{"formula": "clean MgO(100)", "case": "surface Mg atom (bonded to 5 O, and to O of the adsorbate; 0.1 Å above the adsorbate-free surface's top heavy atom; one of 2 alike) beside reacted acetic acid (split into C2H3O2 (on Mg) and H (on O)), surface coverage 0.71 nm⁻²", "xc": "r²SCAN ΔSCF on r²SCAN+rVV10 geometries", "remark": "its calibration, in a metal, may not carry over; other products may be lower", "core-level Mg 2p3/2 binding energy (from the vacuum level of the adsorbate-free surface, calibrated to one measured line) [eV]": 53.78}